- amorphous oxide of In and Zn in the atomic ratio 5:1, O atom (bonded to 3 In and 1 Zn; 3.28 Å from the defect) at interstitial H (charge +1; as a hydroxyl; nearest metals Zn at 2.3 Å, Zn at 2.3 Å, In at 2.5 Å, In at 2.6 Å and In at 2.7 Å): DFT-r2SCAN (remark: such values missed their lab check; a learned potential made the glass) NQCC C_Q for ¹⁷O -3.00 MHz, quadrupolar asymmetry 0.62
- zinc-blende GaAs (space group No. 216), Si_As–v_As, charge +1, spin 1/2, about Cs symmetry, nucleus: Ga with 4 As at 2.45 to 2.47 Å, 4.02 Å from the atom with the most spin, mean of 2 alike: DFT-HSE06 (remark: this charge is never the stable one; the isotropic part lacks core polarization) A_iso(⁶⁹Ga) 53.5 MHz, Ga-69 dipolar hyperfine constant A_dip (A∥ = A_iso + 2A_dip) 4.18 MHz
- HfO2 (space group No. 29), N_O–N_O, charge +3, spin 1/2, on the O site with 3 Hf at a mean 2.10 Å and the O site with 4 Hf at a mean 2.18 Å, about C1 symmetry, nucleus: Hf with 6 O at 1.96 to 2.35 Å and 2 N at 2.21 to 2.70 Å, 2.7 Å from the atom with the most spin: DFT-HSE06 (remark: the electron may be partly the host's own; the isotropic part lacks core polarization) principal component of A(¹⁷⁷Hf) with the smallest absolute value 60.6 MHz, principal component of A(¹⁷⁷Hf) with the second-largest magnitude 61.2 MHz, ¹⁷⁷Hf HFC principal value Aii (greatest in magnitude) 81.6 MHz
- amorphous Ga-Zn oxide (Ga:Zn = 1:1), O atom (bonded to 2 Ga and 2 Zn; 2.86 Å from the defect) at an O vacancy holding two H (charge +2; as one H on metal and a hydroxyl; the missing O was bonded to 1 Ga and 2 Zn; nearest metals Ga at 1.7 Å, Zn at 2.1 Å, Zn at 2.1 Å, Zn at 2.9 Å and Zn at 3.8 Å): DFT-r2SCAN (remark: such values missed their lab check; a learned potential made the glass) NQCC C_Q for ¹⁷O 3.22 MHz, quadrupolar asymmetry 0.24